Computed values

Task: estimate the ωB97M-V/SMD//B3LYP-D4 result for the third transition state in the aqueous cleavage of the Si-N bond of Si(NH2)3-N(CH3)SiH3 (a cluster model of SiCN) by OH⁻ (3 further explicit waters, etchant at 1 mol/L, associative path; at this point: H transfer).
Answer: Si-N WBO (bond to leaving group) 0.48, central Si atomic charge (IAO) 1.70 e and q_IAO(leaving N) -0.86 e

Q: What does ωB97M-V/SMD//B3LYP-D4 give for the first intermediate of Si-N bond cleavage by OH⁻ in the silicon nitride cluster model Si(NH2)2F-NHSiH3 in aqueous solution (1 further explicit water, etchant at 1 mol/L, associative path; at this point: adduct)?
A: The Si-N WBO (bond to leaving group) is 0.69, the central Si atomic charge (IAO) is 1.78 e, the q_IAO(leaving N) is -1.19 e and the WBI of the newly formed Si–O bond is 0.56.

Task: estimate the ωB97M-V/SMD//B3LYP-D4 result for the second transition state in the aqueous cleavage of the Si-N bond of SiF3-NHSi(OH)3 (a cluster model of silicon nitride) by HF2⁻ (3 further explicit waters, etchant at 1 mol/L, associative path; at this point: H transfer).
Answer: Si-N WBO (bond to leaving group) 0.62, central Si atomic charge (IAO) 2.04 e and q_IAO(leaving N) -1.11 e

Q: What does ωB97M-V/SMD//B3LYP-D4 give for the second intermediate in the aqueous cleavage of the Si-N bond of Si(NH2)3-N(SiH3)2 (a cluster model of silicon nitride) by acetic acid (3 further explicit waters, etchant at 1 mol/L, associative path; at this point: adduct)?
A: The Si-N WBO (bond to leaving group) is 0.67, the central Si atomic charge (IAO) is 1.73 e, the q_IAO(leaving N) is -1.34 e and the WBI of the newly formed Si–O bond is 0.77.

Q: What does ωB97M-V/SMD//B3LYP-D4 give for the third transition state in the aqueous cleavage of the Si-N bond of Si(NHSiH3)(OH)2-NHSiH3 (a cluster model of silicon nitride) by water (3 further explicit waters, in pure water, associative path; at this point: Si-N breaks)?
A: The Si-N WBO (bond to leaving group) is 0.22, the central Si atomic charge (IAO) is 1.84 e and the q_IAO(leaving N) is -0.96 e.

Task: estimate the ωB97M-V/SMD//B3LYP-D4 result for the second saddle point on the pathway for aqueous-phase Si–N cleavage by H3PO4 in a Si(NH2)3–NH2 cluster representing silicon nitride (3 further explicit waters, etchant at 1 mol/L, associative path; at this point: 2 H transfers).
Answer: Si-N WBO (bond to leaving group) 0.47, central Si atomic charge (IAO) 1.75 e and q_IAO(leaving N) -0.77 e

Task: estimate the ωB97M-V/SMD//B3LYP-D4 result for the first intermediate in the aqueous cleavage of the Si-N bond of Si(NH2)2(OH)-NHSiH3 (a cluster model of silicon nitride) by F⁻ (3 further explicit waters, etchant at 1 mol/L, associative path; at this point: adduct).
Answer: Si-N WBO (bond to leaving group) 0.72, central Si atomic charge (IAO) 1.78 e, q_IAO(leaving N) -1.18 e and WBI of the newly formed Si–F bond 0.42

Task: estimate the ωB97M-V/SMD//B3LYP-D4 result for the first intermediate in the aqueous cleavage of the Si-N bond of Si(NH2)3-NHSiH3 (a cluster model of silicon nitride) by two HF (3 further explicit waters, etchant at 1 mol/L, its parts already together, associative path; at this point: adduct).
Answer: Si-N WBO (bond to leaving group) 0.74, central Si atomic charge (IAO) 1.77 e, q_IAO(leaving N) -1.18 e and WBI of the newly formed Si–F bond 0.47

Task: estimate the ωB97M-V/SMD//B3LYP-D4 result for the fifth transition state in the aqueous cleavage of the Si-N bond of Si(NH2)2F-NHSiH3 (a cluster model of silicon nitride) by water (helped by HF) (3 further explicit waters, etchant at 1 mol/L, associative path; at this point: 2 H transfers).
Answer: Si-N WBO (bond to leaving group) 0.66, central Si atomic charge (IAO) 1.80 e and q_IAO(leaving N) -1.20 e

Task: estimate the ωB97M-V/SMD//B3LYP-D4 result for the first transition state in the aqueous cleavage of the Si-N bond of SiF3-NHSiH3 (a cluster model of silicon nitride) by HF with acetic acid (3 further explicit waters, etchant at 1 mol/L, its parts already together, associative path; at this point: Si-F forms and H transfer).
Answer: Si-N WBO (bond to leaving group) 0.85, central Si atomic charge (IAO) 2.05 e, q_IAO(leaving N) -1.20 e and Wiberg bond index (WBI) for the incipient Si–F bond 0.09

Q: What does ωB97M-V/SMD//B3LYP-D4 give for the first intermediate in the aqueous cleavage of the Si-N bond of Si(NHSiH3)2(NH2)-NHSiH3 (a cluster model of silicon nitride) by HF2⁻ (3 further explicit waters, etchant at 1 mol/L, associative path; at this point: adduct)?
A: The Si-N WBO (bond to leaving group) is 0.75, the central Si atomic charge (IAO) is 1.74 e, the q_IAO(leaving N) is -1.18 e and the WBI of the newly formed Si–F bond is 0.43.

Q: What does ωB97M-V/SMD//B3LYP-D4 give for the fifth intermediate in the aqueous cleavage of the Si-N bond of Si(NHSiH3)3-NH2 (a cluster model of silicon nitride) by HF with H3PO4 (3 further explicit waters, etchant at 1 mol/L, its parts already together, associative path; at this point: adduct)?
A: The Si-N WBO (bond to leaving group) is 0.44, the central Si atomic charge (IAO) is 1.75 e, the q_IAO(leaving N) is -0.76 e and the WBI of the newly formed Si–F bond is 0.44.